## GaAl7P8 (P3m1), neutral Al-on-Ga antisite, 64-atom cell, from the pure elements
r2SCAN results
defect formation energy: -0.5 eV

## Co₂CuAl₃ (P4/mmm, #123)
r2SCAN results
volume: 12 Å³/atom

## Ca₂Ag₅Zn₅ (Pmmm, #47)
HSE06 results
density of states within about 0.4 eV of the Fermi level: 0.372 states/eV per atom

## Mn₂FeNi (I4̄m2, #119), W dopant on a Mn site (W_Mn) (site 1 of 2), 1 in every 16 substituted
PBEsol results
remark: doubtful: it relaxed to a cell whose proportions differ from the given one's by over 8%
density of states within about 0.4 eV of the Fermi level: 1.058 states/eV per atom
spin polarisation near the Fermi level: 2.70 %
net spin moment of the cell: 13.53 μB
largest spin moment on one atom: 2.159 μB